First-principles data

crystal; symmetry; system; theory; remark; result
monoclinic GaAlO₃; -; N dopant on an O site (NO) (next to 3 Al and 1 Ga), 16.7% N doping; PBE; -; "cell parameter a 12.49 Å; length of lattice vector b 2.989 Å; lattice constant c 5.808 Å; average distance from the impurity site to the 4 nearest atoms 2.011 Å; relative change in mean atomic volume 2.544 %"
In2PSb; R3m; (11-20) surface, 4.4 Å film; revPBE+D3(BJ); -; calculated minimum direct band gap 1.666 eV
tetragonal ZrCuSiAs; P4/nmm; (100) surface plane, 3.6 Å thick layer; PBEsol; -; "mean nearest-neighbour (NN) spacing 2.454 Å; z_max − z_min of the slab's atomic positions 2.924 Å; minimum interatomic distance 2.348 Å"
rhombohedral WMoC; R3m; (112̄0) surface plane, 4.5 Å thick layer; optB88-vdW; -; calculated bandgap energy 0.00 eV
rhombohedral KAsF₆; R3̄; (112̄0) surface plane, 7.4 Å thick layer; PBEsol; -; surface energy 0.06 J m-2
Cu3N; Pm-3m; As substituting for N, 1 in 8; PBE; doubtful: it includes the strain energy of another functional's geometry; energy of substitution 1.29 eV
CsK3Ag2SbBi; Pm; -; r2SCAN+rVV10; -; me* 0.24 m_0
BAlP2; R3m; (11-20) surface, 3.5 Å film; HSE06; -; EA 3.78 eV